InPbSb in No. 186
functional: PET-MAD-S 1.6 (machine-learned potential)
bulk modulus: 34 GPa

Pt4Ni in C2/m
functional: PBEsol+SOC
density of states within about 0.4 eV of the Fermi level: 1.437 states/eV per atom
largest spin moment on one atom: 0.663 μB
largest orbital moment on one atom, in size: 0.054 μB